First-principles data

We ran DFT-r2SCAN on hexagonal Y$_3$Mg$_3$Ag$_2$Al (P$\bar{6}$2m, No. 189) and found that its CIELAB lightness L* is 84, its a* value is 0.00, its CIELAB b* (+ yellow, − blue) is 3 and its C* (CIELAB color) is 3. When Ba2Au3Zn4Al (P-4m2) is calculated with DFT-r2SCAN, the CIELAB lightness L* is 84, the a* value is 1, the CIELAB b* (+ yellow, − blue) is 3 and the C* (CIELAB color) is 3. When Ni2PdPt3 (P4/mmm) is calculated with DFT-r2SCAN, the CIELAB lightness L* is 87, the a* value is 1, the CIELAB b* (+ yellow, − blue) is 3 and the C* (CIELAB color) is 3. When monoclinic MgSc$_2$Ta$_3$N$_6$ (C2/m, No. 12) is calculated with DFT-r2SCAN, the CIELAB lightness L* is 82, the a* value is -4, the CIELAB b* (+ yellow, − blue) is 12 and the C* (CIELAB color) is 12.